Calculated properties

With r²SCAN + Landauer transport, we obtain for interstitial C at the asymmetric 70° grain boundary (10 -6 -4 1)/(8 -6 -2 -9) in hcp Ru (site ranked 79 of 94 from the most stable by a learned potential, 0.99 solute atoms per nm²) (remark: this method missed its lab check on pure metals' clean boundaries) an excess specific resistance relative to the clean boundary of 0.049 fΩ m², a resistance–area product (RA) of 0.809 fΩ m², an electron reflection coefficient R (mean), (10 -6 -4 1) side incidence of 53.3 %, an electron reflection coefficient R (mean), (8 -6 -2 -9) side incidence of 58.9 % and a Landauer conductance per unit cross-sectional area of 0.6933 ×10¹⁵ S/m². With DFT-r2SCAN, we obtain for Mo (No. 229) (pulled along [100] under a steady isostatic pressure of 8 GPa, otherwise free to deform, stress and strain zeroed after pressurization) a H(ε = 1%) − H(ε = 0) in tension of 2.0 meV atom⁻¹, a H(ε = 2.5%) − H(ε = 0) in tension of 12.3 meV atom⁻¹, a H(ε = 5%) − H(ε = 0) in tension of 47.1 meV atom⁻¹, a H(ε = 7.5%) − H(ε = 0) in tension of 100.1 meV atom⁻¹, a H(ε = 10%) − H(ε = 0) in tension of 166.3 meV atom⁻¹ and a H(ε = 12.5%) − H(ε = 0) in tension of 239.9 meV atom⁻¹. Calculations on the reaction CH3* → CH2* + H* on Co(0001) with harmonic transition-state theory on rev-vdW-DF2 (remark: this method missed its lab check on barriers) yield a log10 of the forward rate coefficient in s⁻¹ at 200 °C of 7.7, a log10 of the forward rate coefficient in s⁻¹ at 300 °C of 8.7, a log10 of the forward rate coefficient in s⁻¹ at 400 °C of 9.4 and a log10 kb (s⁻¹ per site, unit coverages) at 300 °C of 8.6. With HSE06 on r²SCAN geometries, we obtain for an In atom (with a share of the trapped electrons; neighbours O at 2.13, 2.16 and 2.18 Å; nearest metal In at 2.80 Å; 3.43 Å from the defect) at interstitial H (charge -1; as a hydroxyl; nearest metals Zn at 2.2 Å, Ga at 2.4 Å, Ga at 2.6 Å, In at 2.7 Å and Ga at 3.1 Å) in glassy InGaZnO4 (remark: such values missed their lab check, which had only other elements; a learned potential made the glass; the structure isn't a minimum in HSE06; metals trap two of the electrons, and in HSE06 such forms are almost never as stable as charge +1; includes a lasting rearrangement of the glass) an indium-115 quadrupolar coupling C_Q of -280 MHz and an EFG asymmetry parameter η of 0.81. With ωB97X-D3(BJ), we obtain for the reactant complex of the gas-phase insertion AlF3 + SiCl2 → Al(SiCl2F)F2 (singlet) a ΔS with respect to the free reactants at 298 K and 1 bar of -153.1 J/(mol K), an Al···Cl separation in the additional bonding contact between the reactants of 2.20 Å, a Mayer bond order of the additional Al–Cl bond between the two reactants of 0.79 and an overall charge on the first reactant's atoms by Hirshfeld (stockholder) partitioning of -0.13 e. Calculations on the gas-phase reaction Y(MeCp)3 + HF → Y(MeCp)2F + MeCpH with transition-state theory on PBE0-D3(BJ)//ωB97M-V (remark: not checked against measurements; the reactants first form a complex; the barrier from the reactants' complex may be much higher; at the collision or kT/h limit) yield a log10 k_eff (s⁻¹) per molecule at 100 Pa co-reactant pressure and 200 °C of 6.9. With B2GP-PLYP-D3(BJ)//ωB97X-D3(BJ), we obtain for the gas-phase DEA reaction ZnCl(O2CH) + e⁻ → Zn(O2CH) + Cl⁻ (remark: not checked against measurements) a 0 K thermochemical threshold energy of 0.82 eV. Calculations on one H2O molecule in amorphous SiO2 of ordinary density, built by bond switching (at one cell's bottleneck, in a ring of 7 Si and 7 O atoms, centred 2.37 Å from the nearest atom of the undisturbed glass, closest contact H to O 1.72 Å) with r²SCAN on r²SCAN+rVV10 geometries (remark: not checked against measurements; the glass is a bond-switching model) yield an overall permeation barrier along the optimal minimum-energy path (MEP) through the glass, referenced to the isolated gas species of 0.27 eV and an activation energy for diffusion, from the most stable site to the top of the easiest path through the glass of 0.68 eV. With ωB97M-V/SMD//B3LYP-D4, we obtain for the aqueous cleavage of the Si-O bond of Si(OH)2-O in the ring Si(OH)2O(Si(OH)2O)3 (a cluster model of SiO2) by water (neat H₂O, 3 added explicit H₂O, associative route other than the lowest-lying one located) (remark: this method missed its lab check) a largest free energy barrier at 25 °C measured from the reactants or any preceding minimum of 82.3 kJ mol⁻¹. Calculations on an O atom (bonded to 1 Ga and 3 Zn; 3.83 Å from the defect) at interstitial H (charge +1; as a hydroxyl; nearest metals Ga at 2.5 Å, Zn at 2.5 Å, Zn at 2.5 Å, Zn at 2.6 Å and Zn at 2.9 Å) in amorphous indium gallium zinc oxide with an atomic ratio of In:Ga:Zn = 1:1:4 with DFT-r2SCAN (remark: not checked against measurements; a learned potential made the glass; without the cell's charged background, about 0.2 eV higher per unit of positive charge; with the core hole its sign may differ) yield an O 1s BE shift (initial state only) vs. mean O BE of the defect-free film of 0.31 eV and an initial-state O 1s core-level binding energy shift relative to the same atom in the defect-free structure of 0.08 eV. With r²SCAN+rVV10, we obtain for one Al atom on defect-free freestanding single-layer 1T-HfSe2 (at its landing site) (remark: the spin state depends on the k-mesh) a Hirshfeld magnetic moment of Al of 0.00 μB and a total magnetic moment of 1 μB. Calculations on alpha-Ca with DFT-PBEsol (remark: not checked against measurements) yield an e-ph coupling constant of 0.148, a transport e-ph coupling strength λtr of 0.153 and an ωln (log-averaged phonon frequency) of 11.8 meV. Calculations on the step Sc(CH3NC(CH3)NCH2)* → Sc* + CH3NC(CH3)NCH2* on the Al/Sc-terminated Al3Sc(111) surface with RPBE//rev-vdW-DF2 (remark: no saddle was found on the path) yield an Ea along the proposed path (from the adsorbed reactant) of 1.30 eV. With PBE0-D3(BJ) on r²SCAN+rVV10 geometries, we obtain for the reaction Si-O + H2 → Si-H + H-O of one molecule with one Si-O bond in carbon-doped oxide (SiCOH) with one CH3 per Si (amorphous Si22C22O33H66 model) (for one 1.63 Å Si–O bond selected for low transition-state energy, attacked Si coordinated by 3 O and 1 C, leaving O by 2 Si, Si–O–Si angle 132°) (remark: the same calculation in r2SCAN+rVV10 missed its lab check on reaction energies; the glass is a bond-switching model) an energy of the product minus that of the free molecule plus the empty glass of 1.16 eV. Calculations on the gas-phase dissociative electron attachment e⁻ + GeF(OH)3 → Ge(OH)3⁻ + F with ωB97M-V//ωB97X-D3(BJ) (remark: not checked against measurements) yield a 0 K thermochemical threshold energy of 2.89 eV. Calculations on Mo_6/1T-SnS2 (monolayer) (lowest total energy among the structures sampled, no cluster-surface reaction) with rev-vdW-DF2 (remark: the same calculation in r2SCAN+rVV10 missed its lab check; a much lower form may have been missed; a larger cell may hold a lower, longer shape; rests on an intact structure that is metastable against reacting with the surface; the program warned about an electronic state; a cluster reacted with the surface in this method; the flat form isn't level) yield an energy cost of splitting off one atom as an isolated adatom of 1.02 eV. Calculations on CNH2 adspecies on the Al termination of RuAl(100) with rev-vdW-DF2 yield a minimum adsorbate–surface C–Al distance of 1.96 Å, a minimum adsorbate–surface C–Ru distance of 2.42 Å, a minimum adsorbate–surface N–Al distance of 2.04 Å, a carbon–nitrogen bond length in the adsorbate of 1.52 Å and a largest N-H bond length inside the adsorbate of 1.03 Å. With scalar-relativistic r²SCAN, we obtain for a single gas-phase pair of neutral Ge and Tc atoms (in the lowest electronic state located) a HOMO level at 0.7 Å separation of -4.00 eV, a HOMO level at 0.8 Å separation of -4.00 eV, a HOMO level at 0.9 Å separation of -3.94 eV, a HOMO level at 1 Å separation of -3.89 eV, a HOMO level at 1.1 Å separation of -3.90 eV and a HOMO level at 1.2 Å separation of -3.78 eV. Calculations on SiI3N(C(CH3)(NCH3))(CH3)* → Me-amd* + SiI3* on Si-terminated IrSi(011) (b < a < c) (Me-amd: N,N'-dimethylacetamidinate) with harmonic transition-state theory on RPBE//rev-vdW-DF2 (remark: a lower, chelated state may have been missed; the path may rise further; a lower path, on which other bonds change too, may exist; only an estimate, as no saddle converged; further bonds break past the saddle; the reactant is unbound in this method, so this means little) yield a log10 of the forward rate coefficient in s⁻¹ at 200 °C of 3.2, a log10 of the forward rate coefficient in s⁻¹ at 300 °C of 4.8 and a log10 of the forward rate coefficient in s⁻¹ at 400 °C of 6.0. Calculations on a 5-layer stack of WS2 in AbA BcB CbC AcA CaC stacking (stacking notation starts at the bottom, capitals mark anions) with rev-vdW-DF2 with spin-orbit coupling (remark: not checked against measurements) yield an E_CBM(0.53 Γ→K) − E_vac (top side) of -4.337 eV, a layer-resolved CBM weight (layer 1, numbered bottom to top) of 1 %, a layer-resolved CBM weight (layer 2, numbered bottom to top) of 7 %, a layer-resolved CBM weight (layer 3, numbered bottom to top) of 31 %, a layer-resolved CBM weight (layer 4, numbered bottom to top) of 50 % and a layer-resolved CBM weight (layer 5, numbered bottom to top) of 11 %. With RPBE//rev-vdW-DF2, we obtain for the reaction IrCp(CO)2(g) + 25/4 O2(g) → Ir(s) + 5 CO2(g) + 2 CO(g) + 5/2 H2O(g) (remark: this method missed its lab check, putting depositions too far uphill) a ΔE_rxn (electronic) of -24.68 eV, a thermodynamic driving force as ΔG of reaction at 200 °C, each gas at 1 bar of -25.94 eV, a thermodynamic driving force as ΔG of reaction at 300 °C, each gas at 1 bar of -26.22 eV and a thermodynamic driving force as ΔG of reaction at 400 °C, each gas at 1 bar of -26.50 eV. With DFT-r2SCAN, we obtain for an O atom (bonded to 2 Ga and 1 Zn; 3.85 Å from the defect) at interstitial H (charge -1; as H on metal; nearest metals Zn at 1.5 Å, Ga at 2.1 Å, In at 3.3 Å, Zn at 3.4 Å and Ga at 3.5 Å) in amorphous indium gallium zinc oxide with an atomic ratio of In:Ga:Zn = 1:2:1 (remark: not checked against measurements; a learned potential made the glass; usually not the lowest form at this charge; includes a lasting rearrangement of the glass; without the cell's charged background, about 0.2 eV higher per unit of positive charge; with the core hole its sign may differ) an O 1s BE shift (initial state only) vs. mean O BE of the defect-free film of 0.74 eV and an initial-state O 1s core-level binding energy shift relative to the same atom in the defect-free structure of 0.25 eV. With DFT-r2SCAN, we obtain for an Bi atom dissolved interstitially in amorphous SiO2 (charge q = +2, EF − E_VBM = Eg/2, mean of the per-cell minimum-energy sites) (remark: not checked against measurements; a learned potential made the glass) an incorporation energy with respect to bulk Bi of 4.21 eV and an E_sol (ref. free Bi atom) of 1.93 eV. Calculations on an inhibitor layer of tris(dimethylamino)(methyl)silane (bound by SiMe(NMe2)3 + H* → SiC5H15N2* + C2H7N) on amorphous Al2O3 with 7.2 OH per nm² (1.11 nm² cell) with rev-vdW-DF2//r²SCAN+rVV10 (remark: r2SCAN+rVV10 missed its lab check on layers' densities and losses; one patch of a glass that a learned potential made; the slab has a lower form) yield a reaction energy per added molecule from 0 to 0.9 per nm² of -1.40 eV.